Calculated properties

r²SCAN predicts that GB diffusion of Ta in fcc Rh, Σ9 (221)[1-10] symmetric tilt boundary (remark: this method missed its lab check) has a ΔE_seg (reference: most stable solute site in bulk Rh, negative = segregation favored) of -0.21 eV.
PBEsol on HSE06 geometries predicts that an O vacancy with added H and F (charge +2; 2.9 Å into the amorphous InGaZnO4 from the interface; nearest its centre are Zn at 0.9 Å, F at 1.5 Å and O at 1.7 Å) in a stack of amorphous InGaZnO4 with an amorphous SiO2 overlayer (remark: atoms' shifts narrowly missed their lab check; one small model of the interface; includes a wider rearrangement of the stack) has a defect-induced initial-state Ga 2p CLS of a single atom at 5.4 Å from the centre of the defect of 0.64 eV.
HISS predicts that interstitial H in amorphous Sn-Zn oxide (Sn:Zn = 1:1) (155-atom sample no. 4) (remark: a learned potential made the glass; not checked against measurements) has a (+1/-1) transition level below the conduction band minimum (most stable site for each charge state, hydride only for charge -1) of -0.80 eV and an energy of the conduction band minimum relative to the (+1/-1) transition level, between each charge state's most favourable site of -0.04 eV.
PBEsol on HSE06 geometries predicts that Li on Al's site next to Y on Al's site in wurtzite AlN [P63mc] (charge -1, spin 1/2, about Cs symmetry) has a summed spin population Σρ(Al) of 0.03 electrons, a summed spin population Σρ(Li) of 0.02 electrons, a summed spin population Σρ(N) of 0.94 electrons and a summed spin population Σρ(Y) of 0.02 electrons.
harmonic transition-state theory on optB88-vdW//rev-vdW-DF2 predicts that the elementary step Si3H8* → SiH3SiH2SiH2* + H* on the Si termination of NiSi2(111) at 15.6 nm⁻² Ni precoverage (1.15 nm² cell) (remark: the same calculation in rev-vdW-DF2 missed its lab check on clean surfaces' barriers) has a log10 of the reaction probability per incident gas molecule at 300 °C of 0.0.
r²SCAN predicts that Al on Zn's site next to Li on Zn's site in zinc-blende ZnSe [F-43m] (charge 0, Cs symmetry, local vibrational mode: the 4th highest of 6, shared by the defect's Al and Li) has a fractional contribution of the defect's lithium atom to the kinetic energy of the mode of 0.67, a fractional contribution of the defect's aluminum atom to the kinetic energy of the mode of 0.21, a kinetic energy fraction of the mode localized on a Se neighbor at 2.37 Å from the defect Al of 0.09 and a vibration angle of the defect's Li atom from a ⟨111⟩ direction of 1 °.
r²SCAN ΔSCF on r²SCAN+rVV10 geometries gives a Ti atom (bonded to 4 N, and to N of the surface) of intact adsorbed Ti(NMe2)4 on clean β-Si3N4(0001) surface (coverage 0.67 per nm²) (remark: not checked against measurements; the surface is metastable, as it has a lower form; at best metastable, as a reacted form is lower; less sure, as electrons probably drifted into a level that the hole pulls down; less sure for a transition metal in a compound) a core-level Ti 2p3/2 binding-energy shift (relative to Ti bonded to 4 N in gaseous Ti(NMe2)4) of 2.04 eV and a final-state (screening) part of the Ti 2p3/2 shift (relative to Ti bonded to 4 N in gaseous Ti(NMe2)4) of -1.93 eV.
r²SCAN gives a substitutional selenium impurity at the Σ5 (210)[001] symmetric tilt grain boundary in face-centered cubic copper (one Se atom per 0.14 nm² of boundary, pulled along its normal at 0 K with the lateral lattice held, 30-site bicrystal 3.6 Å across at its narrowest with boundaries 12 Å apart) (remark: not checked against measurements) a last normal stress before it first gives way of 6.1 GPa.
DD-PBE0 on HSE06 geometries gives La on Hf's site next to Zr on Hf's site in monoclinic HfO2 [P21/c] (charge +2, spin 3/2, about C1 symmetry, nucleus: Zr with 7 O at 2.05 to 2.19 Å, part of the defect, 7.86 Å from the atom with the most spin) (remark: the isotropic part lacks core polarization) a b(⁹¹Zr) (axial hf coupling, A∥ = a + 2b) of -0.23 MHz.
r²SCAN+rVV10 predicts that a ferroelectric o-phase (Pca21) Hf0.5Zr0.5O2 (001) layer between two grounded W (110) contacts (8 cation planes thick, ordered alloy, bcc W strained to fit the film, abrupt single-domain model, polarization counted from cubic fluorite, with Pt in place of the metal of the electrode's first plane at its top interface, polarized toward the top interface) (remark: not checked against measurements; an electrode reconstructed) has a ratio of the out-of-plane polarization in the middle of the film to that of the bulk of 123 %.
optB88-vdW//rev-vdW-DF2 gives the reaction Sc(cyclo[CCHCHCHCH])CpCl* → ScCpCl* + cyclo[CCHCHCHCH]* on Sc/Si-terminated ScSi(010) (axes c < a < b) (remark: this method puts whole depositions too far uphill) a reaction energy for separately adsorbed reactants and products of 0.93 eV.
HSE06 ΔSCF on r²SCAN+rVV10 geometries gives a surface Al atom (bonded to 5 O, and to Cl of the adsorbate; 0.3 Å below the adsorbate-free surface's top heavy atom) beside intact adsorbed SiMe3Cl on bare α-Al2O3(1-102) (coverage 0.82 per nm²) (remark: its lab check passed, but had no case like this; at best metastable, as a reacted form is lower) a binding energy offset of the aluminum 2p3/2 photoemission peak from the substrate's own peak of 0.27 eV.